Q: What does PBEsol give for MoCu2Al [F-43m] (on the lattice of NiCu2Al)?
A: The calculated energy band gap is 0.00 eV.